Task: estimate the r²SCAN result for the Cr-Fe-Pd compound CrFe4Pd [F-43m, cubic].
Answer: density of states at the Fermi level 0.53 per eV per atom